* Cu2NiZnTe4 (space group I-42m), Li substituting for Cu, 1 in 8: r2SCAN meta-GGA mean density of states in a window of roughly ±0.4 eV centred on E<sub>F</sub> 0.696 states/eV per atom
* TiCrC (space group P-62m), F substituting for C (9-fold site), 1 in 9: r2SCAN meta-GGA lattice parameter along the a axis 5.955 Å, lattice parameter c 3.026 Å, average of the 9 shortest interatomic distances from the doping site 2.434 Å, volume change per atom 1.613 %
* trigonal ordered Sc<sub>0.375</sub>In<sub>0.375</sub>Al<sub>0.25</sub>N (space group No. 156), Zn<sub>Al</sub> (site 2 of 2), 1 in every 4 substituted: r2SCAN meta-GGA total spin moment m<sub>s</sub> of the cell 1 μ_B, maximum spin magnetic moment on a single atom 0.215 μ_B
* (010)-oriented monoclinic ordered Mg<sub>0.5</sub>Cd<sub>0.5</sub>S surface (space group No. 8), slab thickness = 4.1 Å: r2SCAN meta-GGA γ<sub>surf</sub> 0.49 J m-2
* SnZnSe2 (space group P63mc), sheet, 2 layers: HSE06+D3(BJ) theoretical band gap 1.09 eV
* tetragonal Ag<sub>3</sub>SiTe<sub>4</sub> (space group No. 121), Al<sub>Si</sub>, 1 in every 5 substituted: DFT (PBEsol) mean density of states in a window of roughly ±0.4 eV centred on E<sub>F</sub> 0.485 states/eV per atom
* tetragonal MgSrBaS<sub>2</sub>I<sub>2</sub> (space group No. 107): r2SCAN meta-GGA conduction-band effective mass 0.47 mₑ
* (110)-oriented cubic NiAgRb<sub>2</sub>F<sub>6</sub> surface (space group No. 225), slab thickness = 11.9 Å: optB88-vdW work function 5.63 eV
* monoclinic BiBa<sub>2</sub>SbO<sub>6</sub> (space group No. 12): DFT (PBEsol) ΔH<sub>f</sub> -2.17 eV per atom
* monoclinic V<sub>3</sub>Si<sub>5</sub>Ge (space group No. 5): r2SCAN meta-GGA volume per atom 12.8 Å^3/atom
* (100)-oriented tetragonal Ga<sub>3</sub>PtMg surface (space group No. 107), slab thickness = 7.6 Å: vdW-DF-cx (remark: doubtful) mean density of states in a window of roughly ±0.2 eV centred on E<sub>F</sub> 0.377 states/eV per atom
* Zr3IrRhAuZn3 (space group P3), In substituting for Ir, 1 in 6: r2SCAN meta-GGA substitution energy E<sub>sub</sub> 1.51 eV
* C54-TiSi<sub>2</sub>, In<sub>Ti</sub>, 1 in every 12 substituted: MACE-MPA-0 (machine-learned potential) substitution energy E<sub>sub</sub> 3.93 eV
* rhombohedral Ti<sub>4</sub>Zr<sub>3</sub>N<sub>7</sub> (space group No. 166): MACE-MPA-0 (machine-learned potential) ΔH<sub>f</sub> -1.72 eV per atom
* (11-20)-oriented hexagonal SnAuBa surface (space group No. 187), slab thickness = 4.9 Å: SG4 (remark: doubtful) mean density of states in a window of roughly ±0.2 eV centred on E<sub>F</sub> 0.489 states/eV per atom
* cubic SnSc<sub>3</sub> (space group No. 221): r2SCAN meta-GGA (remark: doubtful: it includes the strain energy of another functional's geometry) ΔH<sub>f</sub> -0.43 eV per atom
* orthorhombic AgHS (space group No. 39), Se<sub>S</sub>, 1 in every 8 substituted: rVV10 theoretical widest DOS gap near the Fermi level E<sub>F</sub> 1.624 eV, theoretical energy of the lowest unoccupied state relative to the highest occupied state 1.624 eV
* (11-20)-oriented hexagonal ordered Ta<sub>0.5</sub>Nb<sub>0.5</sub>N surface (space group No. 187), slab thickness = 7.3 Å: r2SCAN meta-GGA mean density of states in a window of roughly ±0.2 eV centred on E<sub>F</sub> 0.467 states/eV per atom
* MgBeSe2 (space group I-42d): SevenNet-l3i5+D3(BJ) (machine-learned potential) (remark: without LO-TO splitting) ω<sub>max</sub>(Γ) 524 1/cm
* (11-20)-oriented rhombohedral AlRu<sub>4</sub>Ta<sub>2</sub>Ti surface (space group No. 166), slab thickness = 6.5 Å: r2SCAN meta-GGA mean density of states in a window of roughly ±0.2 eV centred on E<sub>F</sub> 0.721 states/eV per atom
* triclinic ZnCu<sub>2</sub>SiSSe<sub>3</sub> (space group No. 1): evGW0@r²SCAN theoretical widest DOS gap near the Fermi level E<sub>F</sub> 1.413 eV, theoretical energy of the lowest unoccupied state relative to the highest occupied state 1.413 eV
* GeTe, atomically thin sheet: HISS (remark: doubtful) electron affinity 3.40 eV
* D019 InNi<sub>3</sub>, Ag<sub>In</sub>, 1 in every 6 substituted: vdW-DF-cx (remark: doubtful) total spin moment m<sub>s</sub> of the cell 4.332 μ_B
* orthorhombic Bi<sub>2</sub>ZnCaBa (space group No. 36): r2SCAN meta-GGA lattice parameter along the a axis 4.768 Å, length of lattice vector b 18.63 Å, lattice parameter c 7.515 Å